We ran DFT-r2SCAN on orthorhombic Y4Co (Fdd2) and found that its shear elastic modulus is 17 GPa and its elastic modulus is 45 GPa.
When orthorhombic ZnTi6N4 (Cmcm) is calculated with DFT-r2SCAN, the shear elastic modulus is 128 GPa and the elastic modulus is 320 GPa.
When monoclinic C6H2N2TeBr2 (P2_1/c) is calculated with DFT-r2SCAN, the shear elastic modulus is 4 GPa and the elastic modulus is 11 GPa.
When monoclinic Cs3Mg2H7 (P2_1/m) is calculated with DFT-r2SCAN, the shear elastic modulus is 14 GPa and the elastic modulus is 34 GPa.
When Al2VF9 (P-3m1) is calculated with r²SCAN+U, the shear elastic modulus is 68 GPa and the elastic modulus is 173 GPa.
When Mn5W(PO4)6 (P1) is calculated with r²SCAN+U, the shear elastic modulus is 38 GPa and the elastic modulus is 101 GPa.
We ran DFT-r2SCAN on MgZnS2 (Pna21) and found that its shear elastic modulus is 26 GPa and its elastic modulus is 70 GPa.
When monoclinic Mg4SiS6 (Cc) is calculated with DFT-r2SCAN, the shear elastic modulus is 21 GPa and the elastic modulus is 54 GPa.
When tetragonal Ag2BeSiS4 (I-4) is calculated with DFT-r2SCAN, the shear elastic modulus is 23 GPa and the elastic modulus is 64 GPa.
When monoclinic Ca4YO(BO3)3 (Cm) is calculated with DFT-r2SCAN, the shear elastic modulus is 45 GPa and the elastic modulus is 119 GPa.
We ran DFT-r2SCAN on rhombohedral GdNi3Al9 (R32) and found that its shear elastic modulus is 85 GPa and its elastic modulus is 204 GPa.
We ran DFT-r2SCAN on Hf3SiO8 (P-43m) and found that its shear elastic modulus is 99 GPa and its elastic modulus is 263 GPa.
We ran r²SCAN+U on thallium jarosite (TlFe3(SO4)2(OH)6) and found that its shear elastic modulus is 35 GPa and its elastic modulus is 86 GPa.
We ran DFT-r2SCAN on Ti8Sb (I4/mmm) and found that its shear elastic modulus is 46 GPa and its elastic modulus is 122 GPa.
We ran DFT-r2SCAN on tetragonal Ni2N (P4/mmm) and found that its shear elastic modulus is 85 GPa and its elastic modulus is 229 GPa.
When rhombohedral NaPrTe2 (R-3m) is calculated with r²SCAN+rVV10, the shear elastic modulus is 19.7 GPa and the elastic modulus is 48.9 GPa.
We ran DFT-r2SCAN on orthorhombic Sm2Co3Ga9 (Cmcm) and found that its shear elastic modulus is 74 GPa and its elastic modulus is 184 GPa.
When monoclinic BaMg2Si2O7 (C2/c) is calculated with DFT-r2SCAN, the shear elastic modulus is 43 GPa and the elastic modulus is 106 GPa.
We ran DFT-r2SCAN on hexagonal PtTi3N2 (P6_3/mmc) and found that its shear elastic modulus is 115 GPa and its elastic modulus is 298 GPa.
We ran DFT-r2SCAN on monoclinic Cd2Ge2As3N (C2) and found that its shear elastic modulus is 32.9 GPa and its elastic modulus is 86 GPa.
We ran r²SCAN+rVV10 on tetragonal Cu2HgBr4 (I-42m) and found that its shear elastic modulus is 6 GPa and its elastic modulus is 17 GPa.
When monoclinic Ta3WMo (C2/m) is calculated with DFT-r2SCAN, the shear elastic modulus is 79 GPa and the elastic modulus is 213 GPa.
We ran r²SCAN+rVV10 on monoclinic ScI2Br (C2/m) and found that its shear elastic modulus is 8 GPa and its elastic modulus is 20 GPa.
We ran DFT-r2SCAN on trigonal TiVGeC (P-3m1) and found that its shear elastic modulus is 121 GPa and its elastic modulus is 298 GPa.